Calculated properties

Rh (No. 225), substitutional Ga / PBEsol + defect scattering theory / residual resistivity in the dilute limit 3.22 μΩ cm per at.%
clean Pt(111), HfCl4 adsorbed on a full inhibitor layer of ethanol (bound by EtOH → C2H5O* + ½ H2; 4.2 per nm²), less one molecule per cell,, at a gas pressure of 10 Pa, in a 1.67 nm² simulation cell / transition-state theory on rev-vdW-DF2//r2SCAN+rVV10 (remark: not checked against measurements; with estimated vibrations) / log10 of the equilibrium fractional coverage by the intact molecule, ignoring reactions (250 °C) -0.2
diamond cubic Si (No. 227), Te-vacancy complex, μ_tot(q = +1) = 1 μB, μ_tot(q = 0) = 2 μB / HISS (remark: the spin is unsure) / mass-weighted displacement ΔQ between the charge states (+1/0) 3.80 amu^½ Å / largest displacement of an atom between the charge states (+1/0) 0.31 Å
HfSiO4 (I41/amd), B on Si's site next to interstitial H, in its lowest form at each charge / HSE06 hybrid DFT (remark: the supercell may bias an open shell's anisotropy; not checked against measurements) / transition level above the valence band top at a hydrostatic volume change of -1.5% (+1/0) 0.628 eV / transition level above the valence band top at a hydrostatic volume change of +1.5% (+1/0) 0.587 eV / transition level above the valence band top at -2% biaxial strain in the (001) plane (+1/0) 0.613 eV / transition level above the valence band top at +2% biaxial strain in the (001) plane (+1/0) 0.598 eV / transition level above the valence band top at -1% strain under uniaxial stress along [100] in the most favourable orientation (+1/0) 0.637 eV / transition level above the valence band top at +1% strain under uniaxial stress along [100] in the most favourable orientation (+1/0) 0.635 eV